DFT results

[transition-state theory on optB88-vdW//r²SCAN+rVV10] amorphous Al₂O₃ film surface with an areal OH density of 7.2/nm², reaction O-H* + AlMe3 → O-AlMe2* + CH4 (AlMe3 = trimethylaluminium) at a full inhibitor layer of (dimethylamino)trimethylsilane (bound by SiMe3(NMe2) + H* → SiC3H9* + C2H7N; 2.7 per nm²), 1.11 nm² supercell, gas pressure 10 Pa (remark: not checked against measurements; one patch of a glass that a learned potential made; the slab has a lower form; with estimated vibrations): log10 of the net rate per site in s⁻¹, ignoring competing reactions (150 °C) = 2.1, log10 of the net rate per site in s⁻¹, ignoring competing reactions (250 °C) = 1.3, log10 of the net rate per site in s⁻¹, ignoring competing reactions (350 °C) = 0.7
[r²SCAN-D4//rev-vdW-DF2] gaseous Zn2(C7H16NO)2(Et)2 in the saturated vapor over solid Zn2(C7H16NO)2(Et)2 (C7H16NO has SMILES CN(C)CCC(C)(C)[O-]), P21/c molecular crystal with 2 formula units in the primitive unit cell (remark: the same calculation in rev-vdW-DF2 missed its lab check on differences between like compounds; melting and decomposition are ignored; this method overstates metal-organics' vapor pressures, on average over tenfold): mole fraction (at the temperature where the vapor pressure is 1 Torr) = 1
[r²SCAN+rVV10] bare W(110) slab, reaction [C5H7O2]* + Ta(NMe2)5 → NMe2* + [C5H7O2]Ta(NMe2)4* (Ta(NMe2)5 = pentakis(dimethylamido)tantalum) at a full inhibitor layer of acetylacetone (enol) (bound by Hacac → C5H7O2* + ½ H2; 2.7 per nm²), 1.48 nm² supercell (remark: not checked against measurements; from a constrained structure, not a true saddle): transition-state energy (relative to the separated reactants) = 4.73 eV, activation barrier (from the adsorbed state) = 5.56 eV
[B2GP-PLYP-D3(BJ)//ωB97X-D3(BJ)] gaseous MoCl3(NEt2), name: trichloro(diethylamido)molybdenum (remark: not checked against measurements): vertical electron affinity = 1.21 eV, adiabatic electron affinity = 1.97 eV, anion vertical detachment energy = 2.88 eV
[B2GP-PLYP-D3(BJ)//ωB97X-D3(BJ)] the gas-phase dissociative electron attachment e⁻ + IrMeF → IrMe + F⁻ (remark: not checked against measurements; a ground state's spin is unsure): thermochemical threshold energy at 0 K = 0.64 eV
[harmonic transition-state theory on r²SCAN+rVV10//rev-vdW-DF2] reaction Ti(N(CH3)2)2Cl* + AlH(CH3)2Cl* → Ti(N(CH3)2)2(CH3)Cl* + AlH(CH3)Cl* on Al-terminated γ-TiAl(110) (remark: the same calculation in rev-vdW-DF2 missed its lab check on barriers; a lower path, on which other bonds change too, may exist; the barrier may be far too high, as the path may not begin at the reactant's lowest pose; the slab's lower magnetic state isn't used): log10 of the backward rate constant in s⁻¹ (300 °C, per site at unit coverages) = -0.4
[HSE] missing oxygen atom in amorphous In-Ga-Zn oxide with In, Ga and Zn in the atomic ratio 1:1:4, S3 (156-atom structural model) (remark: a learned potential made the glass; not checked against measurements; the highest saddle's energy is only estimated): long-range migration barrier from the deepest site (charge +2) = 1.48 eV
[r²SCAN+rVV10] S-site H in free-standing 2H-MoS₂ single layer: most stable charge with Fermi level in mid gap = 0.00 e
[r²SCAN+rVV10] AlN(0001) with three NH₂ and one NH₃ per four surface Al atoms, reaction N-H* + MoCp2H2 → N-MoH(C5H5)2* + H2 (MoCp2H2 = bis(cyclopentadienyl)dihydridomolybdenum), 1.00 nm² supercell (remark: not checked against measurements; other bonds change too; the polar slab has an unscreened field): reaction energy (from the separated reactants to the separated products) = 1.85 eV
[DD-RSH-CAM] FeSi-type ruthenium monosilicide, interstitial Ta atom (remark: an unsure finite-size correction; not converged with the cell's size; a lower state may be missing; spin-orbit coupling matters here, and is left out; less sure for a partly filled d or f shell; a charge may not be stable; the guest may have taken a host atom's site; this method missed its lab check): transition level above valence band (+3/+1) = 0.15 eV, transition level below conduction band (+3/+1) = 0.32 eV
[r²SCAN] amorphous InGaZnO₄ quenched at 270 K/ps, H atom (neighbours Ga at 1.64 Å (which has 3 O), In at 2.22 Å (4 O), In at 2.38 Å (5 O); nearest O at 2.60 and 2.63 Å) at an O vacancy holding two H (charge 0; as two H on metals; the missing O was bonded to 2 In, 1 Ga and 1 Zn; nearest metals Ga at 1.8 Å, In at 2.2 Å, In at 2.3 Å, Zn at 2.3 Å and In at 3.6 Å) (remark: such values missed their lab check, which had only other elements; a learned potential made the glass): quadrupole coupling C_Q of ²H = 0.056 MHz, field-gradient asymmetry η = 0.21
[LAK on r²SCAN geometries] amorphous In-Ga-Zn-O (In:Ga:Zn = 4:2:3), In atom (bonded to 5 O; 3.01 Å from the defect) at interstitial H (charge +1; as a hydroxyl; nearest metals Zn at 2.5 Å, Zn at 2.5 Å, In at 2.5 Å, Ga at 2.8 Å and Ga at 2.8 Å) (remark: such values missed their lab check, which had only other elements; a learned potential made the glass): quadrupole coupling C_Q of ¹¹⁵In = 347 MHz
[ωB97M-V//PBE0-D3(BJ)] gaseous PtF3: ground-state spin multiplicity = 2
[r²SCAN+rVV10] Ni on Al(110) in pseudomorphic registry, 3-monolayer film (remark: two layers have merged into one denser, buckled layer; includes a change of the substrate itself; a form with a torn or sheared substrate is lower): work function = 4.61 eV, shortest distance from the first layer to substrate Al = 2.31 Å, magnitude of the top layer's Hirshfeld spin moment per atom = 0.98 μB, top layer's d-band centre relative to the Fermi level = -1.86 eV
[RPBE//rev-vdW-DF2] CH₃F(a) → CH₃(a) + F(a) on the Si-terminated (101̄2) face of NbSi₂ (remark: not checked against measurements): reaction energy (each species adsorbed separately) = -1.98 eV
[PBEsol ΔSCF on HSE06 geometries] HfO₂/SiO₂/Si(001), mean line of the regular Si atoms inside the Si in a stack (remark: one small model of the interface): core-level Si 2p binding energy (from the valence band maximum of Si, calibrated to one measured line) = 99.59 eV
[transition-state theory on rev-vdW-DF2//r²SCAN+rVV10] TiN(111), with a full layer of O in the places of the next N, and H on one O in three, reaction O-H* + RuCp2 → O-Ru(C5H5)* + CpH (RuCp2 = bis(cyclopentadienyl)ruthenium), 0.93 nm² cell, gas at 10 Pa (remark: this method missed its lab check on sticking probabilities; the path was followed in a higher electronic state): log10 of the net rate per site in s⁻¹, ignoring competing reactions (150 °C) = -18.3, log10 of the net rate per site in s⁻¹, ignoring competing reactions (250 °C) = -14.8, log10 of the net rate per site in s⁻¹, ignoring competing reactions (350 °C) = -12.3, log10 of the net rate per site in s⁻¹, ignoring competing reactions (450 °C) = -10.5
[RPBE//rev-vdW-DF2] Rh(C₂H₄)F₅* fragmentation step giving RhF₅* + C₂H₄* on an Rh(111) slab (remark: this method puts whole depositions too far uphill): reaction energy (each species adsorbed separately) = 0.09 eV
[ωB97M-V//ωB97X-D3(BJ)] electron-induced ionization and fragmentation of an isolated Rh(O₂CH) molecule into atomic rhodium and a rearranged O₂CH⁺ ion (2 outgoing electrons) (remark: not checked against measurements; a ground state's spin is unsure; an atom's spin-orbit lowering may be too small): thermochemical threshold energy at 0 K = 11.40 eV
[r²SCAN+rVV10] a free-standing (-111) film of 5 cation layers cut from monoclinic (P21/c) HfO2, with 4 × (O replaced by NH) on each face per 44 Å² cell (remark: not checked against measurements): mean bond length in cation layer 1 (counted from the surface, mean of both faces) = 2.153 Å, mean bond length in cation layer 2 (counted from the surface, mean of both faces) = 2.128 Å, mean bond length in cation layer 3 (counted from the surface, mean of both faces) = 2.123 Å
[B2GP-PLYP-D3(BJ)//ωB97X-D3(BJ)] loss of F⁻ from CF₃CH₂OH on gas-phase electron attachment to leave neutral CF₂CH₂OH, parent molecule: 2,2,2-trifluoroethanol (remark: not checked against measurements): thermochemical threshold energy at 0 K = 1.96 eV
[r²SCAN+rVV10] H-terminated Si(111) (one H per surface Si atom), etch step (*Si)GeH3 + H(g) → *Si• + GeH4(g) (H• breaking the last Ge-Si back bond, from the Ge side), 1.15 nm² surface cell: change in the cell's outward dipole (after the step, with any gaseous product gone, from the surface before the step) = 0.00 e Å
[r²SCAN on rescaled PBEsol geometries] platinum (space group Fm3̄m, no. 225), free-standing [111] nanowire (d = 0.93 nm), longitudinal transport at 300 K, 31 atoms per period (remark: not checked against measurements): ballistic conductance (Fermi level shifted by -0.2 eV) = 1.76 G₀, ballistic conductance (Fermi level shifted by -0.1 eV) = 5.03 G₀, ballistic conductance (Fermi level shifted by +0.1 eV) = 9.35 G₀, ballistic conductance (Fermi level shifted by +0.2 eV) = 6.64 G₀
[r²SCAN+rVV10] amorphous Si₃N₄ with 4.3 NH₂ and 4.3 NH per 100 Å² of surface, reaction Ru(dmbd)(CO)3 → RuC9H10O3(NH2)* (in which the surface's Si-N bond parts, with what it took from the surface in brackets; Ru(dmbd)(CO)3 = tricarbonyl(2,3-dimethylbutadiene)ruthenium) at a full inhibitor layer of acetic acid (bound by AcOH + NH2* → C2H3O2* + NH3; 4.3 per nm²), less one molecule per cell,, 1.16 nm² supercell (remark: not checked against measurements; its edge-sharing tetrahedra may be unusually reactive; one patch of a glass that a learned potential made; the slab has a lower form): reaction energy (from the separated reactants to the adsorbed products) = -0.67 eV
[PBE0-D3(BJ)//ωB97X-D3(BJ)] dissociative electron attachment to gas-phase GeO(OH) yielding Ge(OH)⁻ + O (remark: not checked against measurements): thermochemical threshold energy at 0 K = 3.40 eV
[rev-vdW-DF2//r²SCAN+rVV10] SiH₂I₂ adsorbed on germanium (100)-(2×1) terminated with one Cl per dimer atom, coverage 0.78 × 10¹⁴ cm⁻², molecular state (remark: not checked against measurements; at best metastable, as a reacted form is lower in r2SCAN+rVV10): adsorption energy (negative if bound) = -0.29 eV
[rev-vdW-DF2] solid Al(C10H18N3)H2 (C10H18N3 has SMILES CN(C)Cc1ccc(CN(C)C)[n-]1), P21/c molecular crystal with 4 formula units in the primitive unit cell: mean Al-N bond length = 2.120 Å, shortest intermolecular C-H contact = 2.57 Å, shortest intermolecular H-H contact = 2.13 Å, shortest intermolecular C-C contact = 3.44 Å, shortest intermolecular Al-C contact = 3.91 Å
[ωB97M-V//ωB97X-D3(BJ)] gaseous CoH2Cl, name: chlorodihydridocobalt (remark: a ground state's spin is unsure; a species has a lower, rearranged form): ground-state spin multiplicity = 1
[HSE06 ΔSCF on r²SCAN+rVV10 geometries] α-cristobalite SiO₂(101) surface with 4.9 single silanol groups per nm², Hf atom (in C4H15HfN2O3Si; bonded to 3 O and N, and to 2 O of the surface) of the adsorbed product of the step Hf-O-H* + SiH(NMe2)3 → Hf-O-SiH(NMe2)2* + HNMe2 (earlier: HfCl4 binds at O-H and loses Cl as HCl, then H2O replaces the grafted group's Cl with OH, releasing HCl (three times)), adsorbate coverage of 0.61 per nm² (remark: its lab check passed, but had no case like this; its calibration, in a metal, may not carry over; the product may have lower forms; less sure for a transition metal in a compound): core-level Hf 4f7/2 binding energy (from the vacuum level of the adsorbate-free surface, calibrated to one measured line) = 22.57 eV
[ωB97X-D3(BJ)] transition state for gas-phase ligand exchange between SiH₂I₂ and BH₃ to give SiH₃I and BH₂I, on the S = 0 spin surface: Si-I distance (breaking bond) = 2.65 Å, Si-I Mayer bond order (breaking bond) = 0.68, B-H distance (breaking bond) = 1.25 Å, B-H Mayer bond order (breaking bond) = 0.62, Si-H distance (forming bond) = 1.82 Å, Si-H Mayer bond order (forming bond) = 0.31
[B2GP-PLYP-D3(BJ)//ωB97X-D3(BJ)] e + In(SiH₃) → In+ + SiH₃- + e (ion-pair production, gas phase) (remark: not checked against measurements): thermochemical threshold energy at 0 K = 6.56 eV
[PBEsol on r²SCAN+rVV10 geometries] antipolar o-ZrO₂ (211) film (Pbca, freestanding, 5 cation layers thick), hkl for a 10.1 × 5.3 × 5.1 Å cell, ε_biax = -1.5%, bare (remark: not checked against measurements): surface energy (mean of both faces, relative to the equally strained crystal) = 1.12 J/m2, energy relative to the bulk monoclinic (P21/c) phase without strain = 362.2 meV per cation, energy of the equally strained crystal that it was cut from relative to the bulk monoclinic (P21/c) phase without strain = 53.8 meV per cation, magnitude of the difference between its faces' vacuum levels = 0.00 eV